Compound, Symmetry, experiment, Functional, Remark, Result
BrO3Rb, "R3m, rhombohedral", -, G0W0 with the Bethe-Salpeter equation (from r2SCAN), -, theoretical optical energy gap from BSE on top of G0W0 5.42 eV; lowest direct exciton energy (G0W0+BSE) 5.42 eV; theoretical binding energy of the exciton associated with the optical gap 1.60 eV
B1 BaSe, -, band gap 3.7 eV, G0W0 with the Bethe-Salpeter equation (from r2SCAN), "estimated for the indirect exciton, with the direct one at 3.56 eV", theoretical optical energy gap from BSE on top of G0W0 3.35 eV
Cs4P2O7, C2/m, -, G0W0 with the Bethe-Salpeter equation (from r2SCAN), -, theoretical optical energy gap from BSE on top of G0W0 6.83 eV; lowest direct exciton energy (G0W0+BSE) 6.83 eV; theoretical binding energy of the exciton associated with the optical gap 0.87 eV
Cs3O4P, "P2_1/m, monoclinic", -, G0W0 with the Bethe-Salpeter equation (from r2SCAN), -, theoretical optical energy gap from BSE on top of G0W0 5.73 eV; lowest direct exciton energy (G0W0+BSE) 5.73 eV; theoretical binding energy of the exciton associated with the optical gap 0.82 eV
Cl6Cs2Th, "P-3m1, trigonal", -, G0W0 with the Bethe-Salpeter equation (from r2SCAN), -, theoretical optical energy gap from BSE on top of G0W0 6.41 eV; lowest direct exciton energy (G0W0+BSE) 6.41 eV; theoretical binding energy of the exciton associated with the optical gap 1.50 eV
KTaO3, Fd-3m, band gap 4.6 eV (powder), G0W0 with the Bethe-Salpeter equation (from r2SCAN), "estimated for the indirect exciton, with the direct one at 5.04 eV", theoretical optical energy gap from BSE on top of G0W0 4.68 eV
O2RbY, "R-3m, rhombohedral", -, G0W0 with the Bethe-Salpeter equation (from r2SCAN), "estimated for the indirect exciton, with the direct one at 5.62 eV", theoretical optical energy gap from BSE on top of G0W0 5.45 eV
H2O2Si, "P6_122, hexagonal", -, G0W0 with the Bethe-Salpeter equation (from r2SCAN), -, theoretical optical energy gap from BSE on top of G0W0 9.26 eV; lowest direct exciton energy (G0W0+BSE) 9.26 eV; theoretical binding energy of the exciton associated with the optical gap 1.84 eV